First-principles data

Calculations on NbIrPd in Cmcm with DFT-r2SCAN yield a volume of 15.6 A^3/atom. With DFT-r2SCAN, we obtain for Mn2Co3Ga in Cmmm a G of 99.5 GPa, an E of 249 GPa, a Poisson's coefficient ν of 0.25, a ρ_calc of 8.36 g/cm^3, a bulk modulus of 165 GPa and a universal anisotropy index A^U of 0.96.